Simulation summary

[r²SCAN+U+rVV10] Fr6Co2O5 [Cm]: CBM effective mass = 0.34 m0
[r²SCAN] AuMgF5 [P-1]: elastic tensor component C44 = 41.0 GPa, elastic tensor component C55 = 25.4 GPa, elastic tensor component C66 = 22.7 GPa, elastic tensor component C14 = 12.0 GPa, elastic tensor component C15 = -1.9 GPa, elastic tensor component C16 = -1.5 GPa
[r²SCAN+rVV10] VTaSe3 [C2/m]: NN Ta–Se separation = 2.54 Å, NN V–Se separation = 2.54 Å
[r²SCAN] HoMg2 [P63/mmc]: optical reflectivity R at 450 nm = 55 %, optical reflectivity R at 550 nm = 47 %, optical reflectivity R at 633 nm = 51 %, optical reflectivity R at 650 nm = 54 %
[r²SCAN+rVV10] C12H12O3 [P-1]: hole effective mass at 15° from the c* axis = 3.2 m0, hole effective mass m_h* at 8° from [010] = 6.9 m0, effective mass of holes at 14° to the a-axis = 13 m0
[r²SCAN+rVV10 shifted to the HSE06 gap] SrP [P-62m]: calculated onset–gap separation (E_onset − E_gap) = 0.75 eV, absorption threshold for vertical transitions at α = 10 μm⁻¹ = 2.34 eV, direct-transition absorption coefficient α(589 nm) = 2.6 per μm, ideal solar cell efficiency η (thickness L = 0.5 μm, direct absorption) = 12.6 %
[r²SCAN] Nb6EuK2F18 [R-3]: magnetization = 0.20 T
[r²SCAN] Dy3Si2O6Cl5 [C2/m]: electron density-of-states effective mass = 3.0 m0, N_C (300 K) = 1.3e+20 per cm³, ΔE to next CB = 0.22 eV, hole effective mass m_h* = 5.2 m0, hole DOS effective mass = 5.5 m0, N_V (300 K) = 3.2e+20 per cm³